DFT results

Q: What does r2SCAN meta-GGA give for iron replacing rhodium (Fe_Rh) in Ti-Rh-Co compound TiRhCo2 (P4/mmm) (1 of 8 replaced) (remark: doubtful: the cells may be in different spin or electronic states, so their differences needn't come from the stated change)?
A: The ΔE_sub is -2.74 eV.

Task: estimate the DFT-LDA result for lanthanum aluminum silicide (La2AlSi) (Amm2).
Answer: density of states within about 0.4 eV of the Fermi energy 0.878 states/eV per atom

Q: What does SevenNet-l3i5 (machine-learned potential) give for the Pd-Cr-Cu compound Pd4CrCu11 (Pmmm) (middle impurity pair)?
A: The pair interaction energy (negative = attractive) is 0.066 eV.

Task: estimate the HISS+SOC result for barium cadmium bismuth fluoride (BaCdBiF) (P4/nmm).
Answer: theoretical minimum direct band gap 0.334 eV and mh* (harmonic average over directions) 0.177 m0

Task: estimate the r2SCAN+D3(BJ)-ATM result for strontium palladium silver arsenide (SrPdAgAs2) (P4/nmm).
Answer: theoretical VBM–CBM gap 0.00 eV

Q: What does HSE06 hybrid DFT give for palladium replacing copper (Pd_Cu) in CuYOSe (P4/nmm) (1 of 8 replaced)?
A: The theoretical maximum gap around the Fermi energy is 2.033 eV and the theoretical occupied-unoccupied gap is 0.000 eV.
Measurements on undoped CuYOSe (P4/nmm) find an optical gap of 2.58 eV (polycrystal, bulk sample).

Q: What does MACE-MPA-0 (machine-learned potential) give for zinc replacing copper (Zn_Cu) (next to 3 Ag and 9 Cu) in Ag-Cu compound Ag3Cu2 (R-3m) (1 of 16 replaced)?
A: The ΔE_sub is -0.41 eV.

Q: What does DFT (PBEsol) give for a neutral vacant zinc site (Va_Zn) (9-fold site) in Zr-Zn compound Zr2Zn3 (P4/mbm) (calculated in a cell of 30 atoms)?
A: The density of states within about 0.4 eV of the Fermi energy is 0.607 states/eV per atom.